Task: estimate the PBE result for CoPdO2 delafossite (-4.5% axial strain along [1-100] at fixed cross-section) (remark: doubtful).
Answer: D(E) averaged from about 0.2 eV below to about 0.2 eV above EF 0.175 states/eV per atom